Calculated properties

Q: What does r2SCAN+U give for CeHg2Co3F12 (C2/m)?
A: The nearest neighbours (Co–F) is 2.02 Å, the nearest neighbours (Ce–F) is 2.16 Å and the nearest neighbours (Hg–F) is 2.36 Å.

Task: estimate the DFT-r2SCAN result for AlZn2Au4La (R-3m, #166).
Answer: nearest neighbours (Au–Zn) 2.63 Å, nearest neighbours (Au–Al) 2.67 Å and nearest neighbours (La–Au) 3.16 Å

Task: estimate the DFT-r2SCAN result for Mn3Ge (Pm-3n, #223).
Answer: nearest neighbours (Mn–Mn) 2.41 Å and nearest neighbours (Mn–Ge) 2.70 Å

Q: What does r2SCAN+rVV10 give for Sr2SiSe4 (Pnma)?
A: The nearest neighbours (Si–Se) is 2.26 Å and the nearest neighbours (Sr–Se) is 3.02 Å.

Q: What does r2SCAN+rVV10 give for CdCs3Ge2Br9 (P-3m1, #164)?
A: The nearest neighbours (Ge–Br) is 2.74 Å, the nearest neighbours (Cd–Br) is 2.75 Å and the nearest neighbours (Cs–Br) is 3.87 Å.

Task: estimate the r2SCAN+rVV10 result for BaAu2InS4 (I222).
Answer: nearest neighbours (Au–S) 2.37 Å, nearest neighbours (In–S) 2.47 Å and nearest neighbours (Ba–S) 3.22 Å

Q: What does DFT-r2SCAN give for Ga2ZnCuY (I-4m2, #119)?
A: The nearest neighbours (Ga–Ga) is 2.44 Å, the nearest neighbours (Cu–Ga) is 2.46 Å, the nearest neighbours (Zn–Ga) is 2.46 Å and the nearest neighbours (Y–Ga) is 3.15 Å.

Task: estimate the DFT-r2SCAN result for Co3CrNb2 (R-3m, #166).
Answer: nearest neighbours (Cr–Co) 2.39 Å and nearest neighbours (Nb–Co) 2.79 Å

Task: estimate the r2SCAN+rVV10 result for HgAgRb2Br5 (Cmc2_1, #36).
Answer: nearest neighbours (Ag–Br) 2.65 Å, nearest neighbours (Hg–Br) 2.66 Å and nearest neighbours (Rb–Br) 3.33 Å

Q: What does DFT-r2SCAN give for ScMgPt2 (P4/mmm)?
A: The nearest neighbours (Mg–Pt) is 2.78 Å and the nearest neighbours (Sc–Pt) is 2.81 Å.

Q: What does r2SCAN+rVV10 give for SnLa3N2 (Pmmn, #59)?
A: The nearest neighbours (La–N) is 2.36 Å and the nearest neighbours (La–Sn) is 3.35 Å.

Task: estimate the DFT-r2SCAN result for Sn3B4O9 (P2_1/c, #14).
Answer: nearest neighbours (B–O) 1.35 Å and nearest neighbours (Sn–O) 2.11 Å

Q: What does r2SCAN+rVV10 give for C12H8O2S (P2_1, #4)?
A: The nearest neighbours (C–H) is 1.08 Å, the nearest neighbours (C–O) is 1.21 Å, the nearest neighbours (C–C) is 1.37 Å and the nearest neighbours (C–S) is 1.71 Å.

Q: What does DFT-r2SCAN give for AlPt2Y (P6_3/mmc, #194)?
A: The nearest neighbours (Pt–Al) is 2.60 Å and the nearest neighbours (Y–Pt) is 2.94 Å.

Task: estimate the r2SCAN+rVV10 result for SbTe5 (P2/m, #10).
Answer: nearest neighbours (Sb–Te) 3.07 Å and nearest neighbours (Te–Te) 3.08 Å

Q: What does DFT-r2SCAN give for Mn6Ge2N (P-4m2, #115)?
A: The nearest neighbours (Mn–N) is 1.98 Å and the nearest neighbours (Mn–Ge) is 2.65 Å.

Task: estimate the r2SCAN+U result for CuAg2Cs3F9 (C2/m, #12).
Answer: nearest neighbours (Cu–F) 1.94 Å, nearest neighbours (Ag–F) 2.13 Å and nearest neighbours (Cs–F) 3.01 Å

Q: What does DFT-r2SCAN give for Al4AgBa2Ge3 (P-4m2, #115)?
A: The nearest neighbours (Ag–Al) is 2.66 Å, the nearest neighbours (Al–Ge) is 2.66 Å and the nearest neighbours (Ba–Ag) is 3.50 Å.

Task: estimate the DFT-r2SCAN result for AuPuAs2 (P4/nmm, #129).
Answer: nearest neighbours (Au–As) 2.78 Å, nearest neighbours (As–As) 2.88 Å and nearest neighbours (Pu–As) 2.99 Å

Q: What does r2SCAN+rVV10 give for La3Ba5Te8 (R-3m, #166)?
A: The nearest neighbours (La–Te) is 3.28 Å and the nearest neighbours (Ba–Te) is 3.39 Å.

Task: estimate the DFT-r2SCAN result for KC3O3 (Fddd).
Answer: nearest neighbours (C–O) 1.24 Å and nearest neighbours (K–O) 2.72 Å

Q: What does r2SCAN+U give for Li2Fe5(PO4)4 (P-1)?
A: The nearest neighbours (P–O) is 1.51 Å, the nearest neighbours (Fe–O) is 1.92 Å and the nearest neighbours (Li–O) is 1.96 Å.

Task: estimate the DFT-r2SCAN result for La2GeSi3 (Pmm2).
Answer: nearest neighbours (Si–Si) 2.36 Å, nearest neighbours (Ge–Si) 2.46 Å, nearest neighbours (La–Si) 3.21 Å and nearest neighbours (La–Ge) 3.25 Å

Q: What does DFT-r2SCAN give for V2Sc2Ge2C (I4/mmm, #139)?
A: The nearest neighbours (V–C) is 1.99 Å, the nearest neighbours (Sc–C) is 2.27 Å and the nearest neighbours (V–Ge) is 2.70 Å.